First-principles data

rev-vdW-DF2 gives bond cleavage in adsorbed CH3CH2CH2CH2 yielding CH3CH2CH2CH* + H* on the Mo/Si termination of tetragonal MoSi2(110) (remark: this method missed its lab check) an activation barrier from the adsorbed reactant of 0.61 eV.
r2SCAN+rVV10//rev-vdW-DF2 gives CH3NCHCCH2* → CH2CCHNCH2* + H*, Al/Cu-terminated θ-CuAl2(101) (remark: the same calculation in rev-vdW-DF2 missed its lab check) an activation barrier from the adsorbed reactant of 1.40 eV.
optB88-vdW//rev-vdW-DF2 predicts that the reaction MoCp(CO)2(NO)* → MoCp(CO)(NO)* + CO* on Mo(110) precovered with 4.6 NH per nm² (1.75 nm² cell) (remark: the same calculation in rev-vdW-DF2 missed its lab check on clean surfaces' barriers; an adsorbed state may be short-lived) has an activation barrier from the adsorbed reactant of 0.45 eV.
r2SCAN+rVV10//rev-vdW-DF2 gives the CH3CH2OH* → CH3CH2O* + H* step on the (0001) facet of Ru precovered with 1.3 DMPD per nm² (1.59 nm² cell, dmpd: 2,4-dimethylpentadienyl) (remark: the same calculation in rev-vdW-DF2 missed its lab check on clean surfaces' barriers) an activation barrier from the adsorbed reactant of 0.64 eV and a reverse activation barrier from the separately adsorbed products of 1.38 eV.
r2SCAN+rVV10//rev-vdW-DF2 gives the reaction Rh(C2H4)2(acac)* → Rh(C2H4)(acac)* + C2H4* on Rh(111) precovered with 5.7 NH per nm² (1.57 nm² cell, acac: acetylacetonate) (remark: the same calculation in rev-vdW-DF2 missed its lab check on clean surfaces' barriers; the barrier may be far too high, as the path may not begin at the reactant's lowest pose; DFT didn't follow the whole path; the slab's lower magnetic state isn't used) an activation barrier from the adsorbed reactant of 0.88 eV.
optB88-vdW//rev-vdW-DF2 predicts that Ni(CH2CHCH2)2* dissociation to Ni(CH2CHCH2)* + CH2CHCH2* on Ni-precovered NiAl(110) (Al/Ni termination, 22.4 Ni adatoms nm⁻²) (0.94 nm² cell) (remark: the same calculation in rev-vdW-DF2 missed its lab check on clean surfaces' barriers; the surface itself rearranges; the layer rearranges into a higher form than its reference, and a lower one may exist; an adsorbed state may be short-lived; the barrier may be too high, as the path starts above the reactants' lowest state; the saddle has no imaginary mode on a rigid slab; the saddle is mainly another motion than the bond's breaking) has an activation barrier from the adsorbed reactant of 0.40 eV.
r2SCAN+rVV10//rev-vdW-DF2 gives the decomposition of adsorbed SiI3N(CH3)2 to adsorbed SiI2N(CH3)2 and adsorbed I on silicon-terminated HfSi(210) (indexed with b < c < a) (remark: the same calculation in rev-vdW-DF2 missed its lab check; an adsorbate has partly split; it probably has a faster way to split; further bonds break past the saddle) an activation barrier from the adsorbed reactant of 0.13 eV.
optB88-vdW//rev-vdW-DF2 predicts that the H2O* → OH* + H* step on a η2-CuAl(001) slab with Al/Cu termination, Miller indices referred to axes b < c < a (remark: the same calculation in rev-vdW-DF2 missed its lab check) has an activation barrier from the adsorbed reactant of 0.34 eV and an energy of the transition state relative to the gas-phase reactant of -0.42 eV.
r2SCAN+rVV10//rev-vdW-DF2 gives the elementary step SiH2Cl2* → SiHCl2* + H* on the Co/Si-terminated CoSi(100) surface precovered by 1.3 iPr-amd nm⁻² (1.56 nm² cell, iPr-amd: N,N'-diisopropylacetamidinate) (remark: the same calculation in rev-vdW-DF2 missed its lab check on clean surfaces' barriers; it may split as it lands; the slab's lower magnetic state isn't used) an activation barrier from the adsorbed reactant of 0.29 eV.
rev-vdW-DF2 gives Hf(NH)F4* dissociation into HfF4* and NH* on the Hf/N-terminated HfN(100) surface (remark: this method missed its lab check) an activation barrier from the adsorbed reactant of 2.34 eV.
rev-vdW-DF2 predicts that the splitting of surface-bound CH3C(CH2)NH2 into surface-bound CH2C(CH2)NH2 and one hydrogen adatom on the nickel/silicon-terminated (010) face of NiSi (b the shortest axis, c the longest) (remark: this method missed its lab check; a much lower path may exist) has an activation barrier from the adsorbed reactant of 1.53 eV and an energy of the transition state relative to the gas-phase reactant of -0.88 eV.
r2SCAN+rVV10//rev-vdW-DF2 predicts that the reaction Ir(CH2CH)(C2H4)(acac)* → Ir(CH2CH)(acac)* + C2H4* on Ir(100) (acac: acetylacetonate) (remark: the same calculation in rev-vdW-DF2 missed its lab check; DFT didn't follow the whole path) has an activation barrier from the adsorbed reactant of 0.64 eV.
optB88-vdW//rev-vdW-DF2 gives the reaction Zr(CH3O)(MeCp)(CH3)* → Zr(CH3O)(MeCp)* + CH3* on Si-terminated ZrSi2(021) (axes c < a < b) (remark: the same calculation in rev-vdW-DF2 missed its lab check; DFT didn't follow the whole path) an activation barrier from the adsorbed reactant of 0.35 eV.
RPBE//rev-vdW-DF2 gives the reaction AlH3(N(CH3)3)* → AlH2(N(CH3)3)* + H* on Al/Rh-terminated RhAl(110) precovered with 15.8 Rh per nm² (1.01 nm² cell) (remark: an adsorbed state may be short-lived; it may split as it lands) an activation barrier from the adsorbed reactant of 0.06 eV.
RPBE//rev-vdW-DF2 gives the dissociation of adsorbed SiF4 into adsorbed SiF3 and F on the Co/Si-terminated CoSi2(110) surface an activation barrier from the adsorbed reactant of 1.24 eV and an energy of the transition state relative to the gas-phase reactant of 1.31 eV.
rev-vdW-DF2 predicts that the reaction Ti(CH3CH(CH3)O)2N* → Ti(CH3CH(CH3)O)N* + CH3CH(CH3)O* on N/Ti-terminated TiN(100) (remark: this method missed its lab check) has an activation barrier from the adsorbed reactant of 1.74 eV.
rev-vdW-DF2 gives the reaction OH* → H* + O* on Si-terminated Mo3Si(110) precovered with 17.7 Si per nm² (1.35 nm² cell) (remark: this method missed its lab check on clean surfaces' barriers; the search may have missed a lower arrangement of the layer; the barrier may be too low, as DFT didn't follow the whole path) an activation barrier from the adsorbed reactant of 0.88 eV and an energy of the transition state less that on the clean surface, both relative to the gas of -0.45 eV.
optB88-vdW//rev-vdW-DF2 gives dissociation of adsorbed Al(CH3)ClF into Al(CH3)F* and Cl* on Al-terminated ZrAl3(110) (D0₂₃ structure) (remark: the same calculation in rev-vdW-DF2 missed its lab check) an activation barrier from the adsorbed reactant of 0.15 eV and an energy of the transition state relative to the gas-phase reactant of -1.84 eV.
optB88-vdW//rev-vdW-DF2 predicts that SiH2I2(ads) → SiHI2(ads) + H(ads) on C54 TiSi2(111) (Si termination, CH3 precoverage 10.3 nm⁻²) (1.36 nm² cell) (remark: the same calculation in rev-vdW-DF2 missed its lab check on clean surfaces' barriers; the surface itself rearranges; the layer rearranges into a lower form than its reference; the layer has a lower arrangement that the search missed; counts from the reactant's rearranged layer; may include a further rebuilding of the surface; the barrier may be too low, as DFT didn't follow the whole path) has an activation barrier from the adsorbed reactant of 1.54 eV.
rev-vdW-DF2 gives the reaction Zn(iPr-amd)(C2H5)* → Zn(iPr-amd)* + C2H5* on Cu(111) (iPr-amd: N,N'-diisopropylacetamidinate) (remark: this method missed its lab check) an activation barrier from the adsorbed reactant of 0.67 eV and an energy of the transition state relative to the gas-phase reactant of -0.81 eV.
r2SCAN+rVV10//rev-vdW-DF2 predicts that the reaction AlH(CH3)2* → Al(CH3)2* + H* on Al-terminated RuAl(100) precovered with 5.6 Cl per nm² (1.07 nm² cell) (remark: the same calculation in rev-vdW-DF2 missed its lab check on clean surfaces' barriers; the barrier may be too high, as the path starts above the reactants' lowest state; the search may have missed a lower arrangement of the layer) has an activation barrier from the adsorbed reactant of 1.08 eV, a reverse activation barrier from the separately adsorbed products of 1.24 eV, an energy of the transition state relative to the gas-phase reactant of -1.68 eV and an energy of the transition state less that on the clean surface, both relative to the gas of -0.73 eV.
RPBE//rev-vdW-DF2 gives NiCl2(a) → NiCl(a) + Cl(a) on Si-terminated NiSi2(111) predosed to a coverage of 7.8 H atoms/nm² (1.15 nm² cell) (remark: the layer rearranges into a higher form than its reference, and a lower one may exist; it may split as it lands) an activation barrier from the adsorbed reactant of 0.49 eV.
r2SCAN+rVV10//rev-vdW-DF2 predicts that the surface step H2* → 2 H* over Al-terminated Al3Ta(110) carrying 15.8 Ta per nm² (1.4 nm² cell) (remark: the same calculation in rev-vdW-DF2 missed its lab check on clean surfaces' barriers; an adsorbed state may be short-lived; it may split as it lands) has an activation barrier from the adsorbed reactant of 0.00 eV.
r2SCAN+rVV10//rev-vdW-DF2 predicts that the reaction AlH2(EtCp)* → AlH2* + (EtCp)* on Al-terminated Ni2Al3(10-11) (remark: the same calculation in rev-vdW-DF2 missed its lab check; an adsorbate's ring lies on the surface, and has nearly left its metal) has an activation barrier from the adsorbed reactant of 0.63 eV.
RPBE//rev-vdW-DF2 predicts that the reaction AlH(CH3)2* → AlH(CH3)* + CH3* on the Al/Ir termination of IrAl(110) precovered by Cl at 7.8 per nm² (1.02 nm² cell) (remark: an adsorbed state may be short-lived; it may split as it lands; the saddle has no imaginary mode on a rigid slab; the surface itself rearranges; the layer rearranges into a higher form than its reference, and a lower one may exist; the barrier may be too low, as DFT didn't follow the whole path) has an activation barrier from the adsorbed reactant of 1.00 eV.
optB88-vdW//rev-vdW-DF2 predicts that the dissociation of adsorbed SiH2I2 into adsorbed SiH2I and adsorbed I on the Si-terminated (10-12) surface of NbSi2 precovered with 5.2 I per nm² (1.53 nm² cell) (remark: the same calculation in rev-vdW-DF2 missed its lab check on clean surfaces' barriers; the surface itself rearranges; a lower path, on which other bonds change too, may exist) has an activation barrier from the adsorbed reactant of 1.19 eV.